Calculated properties

| Crystal | Space group | Theory | Result |
|---|---|---|---|
| orthorhombic Cu<sub>6</sub>PtPd<sub>5</sub> | Cmmm, No. 65 | DFT (r2SCAN) | DOS at the Fermi level (SOC included) 0.64 per eV per atom |
| triclinic C<sub>20</sub>H<sub>19</sub>F | P-1, No. 2 | r²SCAN+rVV10 shifted to the HSE06 gap | n<sub>∞</sub> 1.81; ion-clamped dielectric constant 3.26; n at 589 nm 1.86; Δn(λ → ∞) 0.332; birefringence Δn at 589 nm 0.389; ν<sub>d</sub> 18 |
| cubic SnInV<sub>6</sub> | Pm-3, No. 200 | DFT (r2SCAN) | C<sub>11</sub> 223 GPa; C<sub>12</sub> 58.5 GPa; C<sub>44</sub> 53.4 GPa |
| NaVBr4 | P-1 | hybrid DFT (HSE06) | calculated minimum direct band gap 2.57 eV |